Within DFT-PBEsol, Y₆PSe₃S₂ [C2/m] is found to have an atomic volume of 22 A^3/atom.
BaPbHgO₂Br₂ [Cm] was studied in DFT-PBEsol, where its atomic volume equals 24 A^3/atom.